| Crystal | Symmetry | Case | Method | Remark | V/N [A^3/atom] |
|---|---|---|---|---|---|
| Mg2Pt | I4/mcm | - | BEEF-vdW | - | 19.4 |
| Cd4PbS4Se | R3m | - | r²SCAN0+SOC | - | 27.5 |
| Be2SSe | P-4m2 | P = 8 GPa | HSE12s | - | 14.4 |
| V4Mn2Ir5Ru | I4/mmm | - | HISS | doubtful | 14.2 |